Calculated properties

With r2SCAN+rVV10, we obtain for the band of the O-H stretch of weakly hydrogen-bonded OH bonded to Hf and Si (one mode per cell) at the reacting site after the step O-HfI3* + H2S → O-HfI2(SH)* + HI (earlier: HfI4 binds at O-H and loses I as HI) on (101) surface of α-cristobalite SiO2 with 4.9 Q³ silanols/nm² (A_cell = 1.6 nm²) (remark: such values missed their lab check in r2SCAN+rVV10; the product may have lower forms) a wave number (harmonic) of 3600 cm^-1 and a harmonic freq. (deuterated, H → D) of 2621 cm^-1.